First-principles data

m-hafnium oxide, N dopant on an O site next to a Sc dopant on a Hf site by HSE06 (remark: another spin is within 0.1 eV) => spin magnetic moment in the +2 charge state 0 μB
corundum (alumina), C dopant on an Al site next to a C dopant on an O site by HSE06 (remark: the host may rearrange around C_Al–C_O(+7); C_Al–C_O(+7) may not be converged; a level of C_Al–C_O may be missing) => spin magnetic moment in the +7 charge state 0 μB